Calculated properties

PBEsol run on tetragonal CuSnO2 [P4mm], two-dimensional crystal, layer count 1 (remark: doubtful) finished: E_vac − E_F = 5.04 eV
rVV10 run on hexagonal BP [P63/mmc], neutral B vacancy, P-rich limit, 48-atom supercell finished: ΔE_f = 3.92 eV
revPBE run on alpha-Ga2O3 [R-3c], (0001) surface, 6.7 Å film finished: IP = 7.08 eV
PW91 run on trigonal FeMo2 (11-20) [P-3m1], film 4.3 angstroms in thickness finished: net magnetic moment μ = 0.77 Bohr magnetons per atom
MACE-MPA-0 (machine-learned potential) run on orthorhombic Fe2CoNi [Pmmm] finished: bulk modulus = 147 GPa
PBE run on rhombohedral In2AlGaO6 [R3], neutral Ga on the In site (site 1 of 2), 40-atom supercell finished: mean outward relaxation of the nearest neighbours around the defect = -0.114 Å, maximum host-atom displacement Δr_max = 0.183 Å
LDA (VWN) run on rhombohedral NbSSe [R3m], two-dimensional crystal, N = 2 layers finished: density of electronic states g(E) within roughly 0.2 eV on either side of the Fermi level = 0.897 states/eV per atom
PBEsol run on wurtzite GaAs, Fe incorporated on the Ga sublattice, 5.56% Fe doping finished: a = 3.975 Å, cell length c = 6.572 Å, mean dopant-site bond length (CN = 4) = 2.335 Å, ΔV_atom/V_atom = -0.795 %